Calculated properties

non-polar orthorhombic (Pbcn) HfO2 with Y on 3.12% of the cation sites and H on 1.56% of the anion sites, stress-free, one quasi-random Hf31YO63H cell by r2SCAN+rVV10 => mean Bader charge of Y 2.24 e, mean Bader charge of Hf 2.74 e, mean Bader charge of O -1.37 e, mean Bader charge of H -0.67 e
Y/Ta co-substituted Pca2₁ HfO₂ (Y on 6.25% of cation sites, Ta on 6.25% of cation sites), clamped to the polar phase's (001) plane at -2% biaxial strain, in its own lowest orientation, one quasi-random Hf28Y2Ta2O64 cell by r2SCAN+rVV10 => mean Bader charge of Y 2.25 e, mean Bader charge of Hf 2.73 e, mean Bader charge of Ta 3.04 e, mean Bader charge of O -1.36 e
yttrium- and hydrogen-doped tetragonal ZrO₂ (space group P42/nmc) with Y on 6.25% of the cation sites and H on 3.12% of the anion sites, stress-free, one quasi-random Zr30Y2O62H2 cell by r2SCAN+rVV10 => mean Bader charge of Y 2.25 e, mean Bader charge of Zr 2.69 e, mean Bader charge of O -1.35 e, mean Bader charge of H -0.63 e
vacancy-compensated Y-doped Pca2₁ HfO₂, Y on 6.25% of cation sites and vacancies on 1.56% of O sites, clamped to the polar phase's (111) plane at +3% biaxial strain, in its own lowest orientation, one quasi-random Hf30Y2O63 cell by r2SCAN+rVV10 => mean Bader charge of Y 2.25 e, mean Bader charge of Hf 2.73 e, mean Bader charge of O -1.37 e